Computed values

rVV10 run on V2InN (space group R-3m) finished: ΔE_f = -0.5 eV atom⁻¹
PBEsol+D3(BJ) run on BGa3P3Sb (space group P3m1) (remark: doubtful: it includes the strain energy of another functional's geometry) finished: ΔE_f = 0.0 eV atom⁻¹
PET-OMAD-S (machine-learned potential) run on SrPdH4 (space group Immm) finished: ΔE_f = -0.4 eV atom⁻¹
HSE06 run on BeCuAgGeTe4 (space group I-4) finished: ΔE_f = -0.2 eV atom⁻¹
HSE06 run on TiHfZn4 (space group F-43m) finished: ΔE_f = -0.3 eV atom⁻¹
BLYP run on Sc2HfCu2 (space group P-3m1) finished: ΔE_f = -0.1 eV atom⁻¹
PBEsol+D3 run on ZnSb2Te (space group R3m) finished: ΔE_f = 0.0 eV atom⁻¹
AM05 run on Cd5S3Se2 (space group R-3m) (remark: doubtful: it includes the strain energy of another functional's geometry) finished: ΔE_f = -0.4 eV atom⁻¹
GGA-PBEsol run on Cs2Ge2TeSeS4 (space group P1) finished: ΔE_f = -0.6 eV atom⁻¹
MS-PBEl run on Ga3AlN2P2 (space group P3m1) (remark: doubtful: it includes the strain energy of another functional's geometry) finished: ΔE_f = -0.2 eV atom⁻¹
SevenNet-0 (machine-learned potential) run on Nb2Cu (space group Fmmm) finished: ΔE_f = 0.1 eV atom⁻¹
WC run on Al2CN2O2 (space group P63/mmc) (remark: doubtful: it includes the strain energy of another functional's geometry) finished: ΔE_f = -1.6 eV atom⁻¹